Simulation summary

## α-cristobalite SiO2(101) surface with 4.9 single silanols/nm², etch step (*O)3SiBr + HF(g) + H2O(g) → (*O)2SiBrF + *OH + H2O(g) (HF breaking the Si-O back bond, with H2O as the proton's relay), simulation box with 1.63 nm² in-plane area
transition-state theory on HSE06-D3(BJ)//r2SCAN+rVV10 results
remark: r2SCAN+rVV10 missed its lab check on barriers; the products lie above the transition state
log10 of the rate constant of crossing the barrier in s⁻¹ (from the adsorbed state, 25 °C): -13.6
log10 of the rate constant of crossing the barrier in s⁻¹ (from the adsorbed state, 250 °C): -2.5
log10 of the rate constant of crossing the barrier in s⁻¹ (from the adsorbed state, 600 °C): 3.3

## Ge(100)-2×1 covered by OH and H (one each per dimer), same-side OH arrangement along the dimer row, reaction O-H* + ZrCl4 → O-ZrCl3* + HCl (first ligand exchange), slab model with a 1.28 nm² lateral cell
transition-state theory on rev-vdW-DF2//r2SCAN+rVV10 results
remark: r2SCAN+rVV10 missed its lab check on barriers
log10 of the rate constant of crossing the barrier in s⁻¹ (from the adsorbed state, 100 °C): 3.6
log10 of the rate constant of crossing the barrier in s⁻¹ (from the adsorbed state, 200 °C): 5.6
log10 of the rate constant of crossing the barrier in s⁻¹ (from the adsorbed state, 300 °C): 6.9
log10 of the rate constant of crossing the barrier in s⁻¹ (from the adsorbed state, 400 °C): 7.8